Computed values

InGaZnO4 in a low-density amorphous state at 4.75 g/cm³, O atom (neighbours Ga at 1.88 Å (which has 4 O), Ga at 1.95 Å (4 O), Ga at 2.02 Å (4 O); 1.68 Å from the defect) at an O vacancy (charge +2; the missing O was bonded to 1 In and 2 Ga; nearest metals Ga at 1.9 Å, Ga at 2.0 Å, In at 2.4 Å, Ga at 3.3 Å and Ga at 3.5 Å), broadened by 1 eV, energy scale aligned to the experimental peak of ZnO
functional: LAK with a full core hole on r²SCAN geometries
remark: not checked against measurements; a learned potential made the glass
cross section at the 1st of 2 maxima in the O K-edge NEXAFS spectrum: 1.29 Mb
O K-edge absorption cross section at the 2nd of 2 peaks: 0.56 Mb

In-Ga-Zn oxide (amorphous, 1:3:6 metal atomic ratio), O atom (neighbours Ga at 1.84 Å (which has 4 O), Zn at 2.00 Å (4 O), Zn at 2.03 Å (4 O), Zn at 2.04 Å (5 O)), defect-free, melt-quenched sample 1, broadened by 1 eV, energy scale aligned to the experimental peak of ZnO
functional: r²SCAN with a full core hole
remark: not checked against measurements; a learned potential made the glass
O K-edge XANES peak cross-section (only peak): 1.31 Mb